At the DFT (PBEsol) level, B$_{2}$CoTcTi$_{2}$ in P2$_{1}$/m, #11 shows an E$_{form}$ of -0.67 eV atom⁻¹.
According to DFT (r2SCAN), Fe4Ta2O9 in C2 has a largest local moment of 3.43 μ_B, a saturation magnetic polarisation J$_{s}$ of 0.00 T and a ferromagnetic stabilization energy relative to the lowest competing magnetic order of -8 meV per magnetic atom.
According to DFT (r2SCAN), Cs$_{2}$HgSn in Cmcm, #63 (spin-restricted) has an E$_{form}$ of -0.35 eV atom⁻¹.
According to DFT (r2SCAN), CaTiF$_{6}$ (calcium fluorotitanate) in Fm$\bar{3}$m, #225 has a calculated E$_{g}$ of 5.39 eV.
According to DFT (PBE), Hg$_{2}$Na$_{3}$ in P4$_{2}$/mnm, #136 has a crystal density of 5.49 g/cm³, an energy above the convex hull of competing phases of 41 meV/atom, a cohesive energy per atom of 0.90 eV atom⁻¹ and a DOS at E$_{F}$ of 0.51 per eV per atom. In the lab, Hg2Na3 (P42/mnm) shows a density of 5.66 g/cm³ (Hg2Na3 type, X-ray density from lattice parameters).
At the DFT (r2SCAN) level, CaRu2Ge2 in I4/mmm shows a crystal density of 7.13 g/cm³, an energy above the convex hull of competing phases of -78 meV/atom, a cohesive energy per atom of 5.05 eV atom⁻¹ and a DOS at E$_{F}$ of 0.38 per eV per atom.
At the r²SCAN+rVV10 level, CrKO$_{6}$V in P$\bar{1}$, #2 shows a compression modulus of 26 GPa.
According to PBE0, α-quartz SiO2 in P3221 has an E$_{g}$ (PBE0) of 8.55 eV. In the lab, SiO2 (P3221) shows a band gap of 9.0 eV (quartz, approximate).
According to hybrid DFT (HSE06), RbBr$_{3}$ (rubidium tribromide) in R$\bar{3}$m, #166 has a calculated E$_{g}$ of 3.01 eV.
According to r²SCAN+rVV10, ThPbBi in P4/nmm has an E$_{form}$ of -0.55 eV atom⁻¹.
At the r²SCAN+rVV10 level, ThOsI in P4/nmm (remark: the magnetic order is undecided) shows a largest local moment of 0.07 μ_B, a saturation magnetic polarisation J$_{s}$ of 0.02 T, an abs(P(E$_{F}$)) of 0.0 % and a ferromagnetic stabilization energy relative to the lowest competing magnetic order of 1 meV per magnetic atom.
At the DFT (PBE) level, GeTe$_{2}$Zr$_{2}$ in R$\bar{3}$m, #166 shows an E$_{form}$ of -0.85 eV atom⁻¹.
At the DFT (r2SCAN) level, La$_{2}$Mo$_{5}$N$_{9}$ in P4/mmm, #123 shows an E$_{form}$ of -0.82 eV atom⁻¹.
At the hybrid DFT (HSE06) level, C$_{2}$Na$_{2}$Pt in P$\bar{3}$m1, #164 shows a Heyd–Scuseria–Ernzerhof (HSE06) bulk modulus B of 53 GPa, a shear modulus (HSE06) of 25 GPa and an E (HSE06) of 65 GPa.
At the r²SCAN+rVV10 level, Bi$_{3}$Br$_{2}$O$_{4}$ in Cmmm, #65 shows a net spin moment of 0.00 μB/atom.
According to r²SCAN+rVV10, LiLuO2 in I41/amd has an E$_{form}$ of -3.22 eV atom⁻¹.